Calculated properties

the reaction (CH3)3CNH2* → CH3C(CH2)(CH3)NH2* + H* on Ru(0001) precovered with 1.9 (EtCp) per nm², 1.59 nm² cell; harmonic transition-state theory on r2SCAN+rVV10//rev-vdW-DF2 (remark: the same calculation in rev-vdW-DF2 missed its lab check on clean surfaces' barriers; any barrier to entering the layer is left out; may be too fast, as any rise to the separated fragments isn't counted); log10 of the reactive sticking probability at 300 °C, assuming no blocking by the layer: -0.1
reaction Mo(PhEt)2* → Mo(PhEt)* + PhEt* on Mo(110) precovered with 9.1 H per nm², 1.75 nm² cell, PhEt: ethylbenzene; harmonic transition-state theory on RPBE//rev-vdW-DF2 (remark: the path may rise further; any barrier to entering the layer is left out; only an estimate, as no saddle converged; may be too fast, as any rise to the separated fragments isn't counted); log10 of the reactive sticking probability at 300 °C, assuming no blocking by the layer: -21.0